Q: What does transition-state theory on rev-vdW-DF2//r²SCAN+rVV10 (no better than guessing on published processes) give for the initial uptake of HfCl4 after the inhibitor 3-hexyne (100 Pa; a layer with a one-molecule gap in each cell wherever it stays) on bare W(110) versus amorphous Si3N4 with surface densities of 4.3 nm⁻² NH2 and 4.3 nm⁻² NH (gas-phase precursor at a pressure of 10 Pa) (remark: this method missed its lab check on sticking probabilities; first steps on ideal surfaces, not a film's selectivity; one patch of a glass that a learned potential made; the limits are for a further step that takes 1 s or no time; the slab has a lower form; this approach missed its lab check on selectivity; uptake on Si3N4 may be too high; uptake on W(110) is rough)?
A: The lower limit of log10 of the uptake rate on W(110) over that on Si3N4 (350 °C) is -4.6 and the upper limit of log10 of the uptake rate on W(110) over that on Si3N4 (350 °C) is -3.0.